Computed values

H2O adsorbed on a full inhibitor layer of ethanol (bound by EtOH → C2H5O* + ½ H2; 6.7 per nm²) on clean (110) facet of W (in-plane cell area 1.48 nm²) was studied in rev-vdW-DF2//r2SCAN+rVV10 (remark: r2SCAN+rVV10 missed its lab check on layers' densities and losses; includes a rearrangement of the surface), where its adsorption energy for molecular (undissociated) adsorption, negative if favourable equals -0.35 eV.